Simulation summary

densified amorphous SiO2, one CH4 molecule, at one cell's bottleneck, in a ring of 10 Si and 10 O atoms, centred 2.04 Å from the nearest atom of the undisturbed glass, closest contact H to O 2.18 Å, at the transition state
functional: r2SCAN+rVV10
remark: the glass is a bond-switching model
harmonic vibrational frequency of the guest's highest mode with the glass atoms frozen: 3350 1/cm
2nd highest harmonic frequency from the guest-only partial Hessian: 3240 1/cm
3rd largest harmonic wavenumber of the guest species with the host immobilized: 3220 1/cm
4th highest harmonic frequency from the guest-only partial Hessian: 3100 1/cm
5th highest harmonic frequency from the guest-only partial Hessian: 1580 1/cm
6th highest harmonic frequency from the guest-only partial Hessian: 1540 1/cm

Si27C18O45H54 supercell representing low-k OSG (SiCOH) with 2 terminal methyls per 3 Si, one CH4 molecule, static, min.-energy site, 1 cell, d(center–nearest atom) = 2.85 Å in pristine glass, min. contact d(H···H) = 2.64 Å
functional: r2SCAN+rVV10
remark: the glass is a bond-switching model
harmonic vibrational frequency of the guest's highest mode with the glass atoms frozen: 3130 1/cm
2nd highest harmonic frequency from the guest-only partial Hessian: 3120 1/cm
3rd largest harmonic wavenumber of the guest species with the host immobilized: 3120 1/cm
4th highest harmonic frequency from the guest-only partial Hessian: 3000 1/cm
5th highest harmonic frequency from the guest-only partial Hessian: 1540 1/cm
6th highest harmonic frequency from the guest-only partial Hessian: 1540 1/cm